formula & symmetry & method & band gap calculated with the GLLB-SC functional [eV] \\
\hline
SbB3O6 & C2 & GLLB-SC & 6.49 \\